First-principles data

compound, symmetry, case, theory, remark, result
a free-standing (110) film of 8 cation layers cut from polar orthorhombic (Pca21) ZrO2, -, "polar axis c, with 2 H2O taken up on each face per 37 Å² cell", r²SCAN on r²SCAN+rVV10 geometries, the same calculation in r2SCAN+rVV10 missed its lab check, "specific surface energy (mean of both faces, relative to the crystal and free H2O at 0 K) 0.1 J m-2; ΔE_ads per H2O vs. the bare slab (exothermic if negative) -1.832 eV"
orthorhombic titanium monosilicide, Pnma, "(001) surface plane, outer planes as cut: Si/Ti/Ti/Si at depths of 0.0/0.1/1.4/1.5 Å, axes: 6.5 × 3.6 × 5.0 Å", rev-vdW-DF2, not checked against measurements, specific surface energy 2.6 J m-2
unsupported (111) nanosheet comprising 8 cationic layers of orthorhombic Pca21-Hf0.5Zr0.5O2, -, "[001] polar axis, Hf and Zr on alternating atomic planes, coverage per 45 Å² of 1 OH⁻ (positive face) and 1 H⁺ (negative face)", r²SCAN on r²SCAN+rVV10 geometries, not checked against measurements, "specific surface energy (mean of both faces, relative to the crystal and free H2O at 0 K) 1.0 J m-2; energy measured from the monoclinic (P21/c) bulk and a reservoir of free H2O at 0 K 234.2 meV per cation; ΔE_bulk of the parent phase relative to the m-phase (P21/c) 54.6 meV per cation; reaction energy relative to the bare film per pair of charges added to the surfaces, with uptake of H2O (negative if favorable) -2.750 eV"
a free-standing (100) film of 6 cation layers cut from polar orthorhombic (Pca21) HfO2, -, "polar axis c, with 2 HF taken up on each face per 25 Å² cell", r²SCAN on r²SCAN+rVV10 geometries, not checked against measurements, "specific surface energy (mean of both faces, relative to the crystal and free HF at 0 K) -0.9 J m-2; energy measured from the monoclinic (P21/c) bulk and a reservoir of free HF at 0 K -186.6 meV per cation; ΔE_bulk of the parent phase relative to the m-phase (P21/c) 61.7 meV per cation; ΔE_ads per HF vs. the bare slab (exothermic if negative) -2.087 eV"